Within TASK, a near-interfacial germanium vacancy in a SiO₂/Si₀.₅Ge₀.₅ heterostructure ((001) orientation, Si₀.₅Ge₀.₅ strained to match Si) (6.4 Å into the Si0.5Ge0.5 from interface 1, at a site bonded to 2 Ge + 2 Si) (remark: one site in one model; one charge is only metastable; the defect moves or rebonds away from this site; the same calculation in HSE06 missed its lab check) is found to have an ε(-3/-4) − E_VBM, Si₀.₅Ge₀.₅ of 1.22 eV. Within TASK, a Ge vacancy with added H near the interface of pseudomorphic Si0.5Ge0.5 on Si(001) (3.5 Å into the Si0.5Ge0.5 from interface 1) (remark: one site in one model; the same calculation in HSE06 missed its lab check) is found to have an ε(0/-1) − E_VBM, Si₀.₅Ge₀.₅ of 0.25 eV and an ε(-1/-2) − E_VBM, Si₀.₅Ge₀.₅ of 0.60 eV.